{"compound": "α-cristobalite SiO2(101) with 4.9 F per nm²", "system": "one impact of a neutral 25 eV Ar atom, incident along the normal, on a line that passes 0.67 Å from F 0.9 Å above the top and 1.21 Å from Si 0.6 Å below the top, slab at 0 K", "method": "r²SCAN molecular dynamics", "remark": "not checked against measurements; one trajectory, not a mean", "count of broken slab bonds among the remaining atoms after relaxation": 1, "post-relaxation number of new bonds between the remaining slab atoms": 1}